Simulation summary

RhCo₄Ag intermetallic (P6̄), ε_biax = +4.5% in the (101̄0) plane; RPBE; N(E) within ~0.2 eV of EF 1.035 states/eV per atom; spin polarization near the Fermi level -70.04 %; largest atomic spin magnetic moment 1.865 Bohr magnetons; strain energy per atom 43.06 meV/atom; average in-plane normal stress (+ tensile, − compressive) 10.65 GPa
Pb₆SiO₈ (P6₃mc); PBE (remark: doubtful: it includes the strain energy of another functional's geometry); formation energy per atom -1.43 eV/atom
MnZnPI (Cm); PET-OMat-S (machine-learned potential) (remark: doubtful); mean atomic volume 27.0 Å3/atom
cesium gold indium bromide Cs₂AuInBr₆ (Fm3̄m); PET-OMAD-S (machine-learned potential); mean atomic volume 32.4 Å3/atom
BaSr₂Ti₂SnO₉ (P3m1), ε_biax = +3% in the (112̄0) plane; PET-OMat-S (machine-learned potential); mean atomic volume 13.7 Å3/atom
SnMoS3Se (P3m1), at 3 GPa; rVV10; relative volume variation -6.314 %
zinc(II) selenide, ε_biax = -1% in the (111) plane; PBEsol+D3(BJ); strain energy per atom 1.679 meV/atom; average in-plane normal stress (+ tensile, − compressive) -1.242 GPa
germanium monoselenide, sheet, uniaxial Δa/a0 = +2.25%, with a the shortest lattice vector; PBEsol; strain energy per atom 2.413 meV/atom; uniaxial membrane stress (negative in compression) 0.887 N/m
HgMg₃S₃Se (P3m1); PET-OMat-S (machine-learned potential); polycrystalline shear modulus in the Voigt-Reuss-Hill approximation 17.14 GPa; aggregate Young's modulus Y (VRH) 46.20 GPa; C11 74.34 GPa; C12 42.04 GPa; C13 35.65 GPa; C33 79.89 GPa
AgCuCoSn intermetallic (F4̄3m), under an applied pressure of 2.5 GPa; WC (remark: doubtful); net spin moment 0.11 μB per atom
AuCuSn₈ intermetallic (C222), ε_biax = -0.5% in the (001) plane; SevenNet-l3i5 (machine-learned potential); strain energy per atom 0.235 meV/atom; average in-plane normal stress (+ tensile, − compressive) -0.299 GPa
Mg₂SbCl (R3m); PBE+D3(BJ); mean atomic volume 24.9 Å3/atom